| Compound | Space group | Case | Functional | Density of states within about 0.4 eV of the Fermi energy [states/eV per atom] |
|---|---|---|---|---|
| MoCr₄Ir | F-43m, no. 216 | neutral molybdenum on the iridium site (MoIr), 24 atoms/cell | DFT (PBEsol) | 1.092 |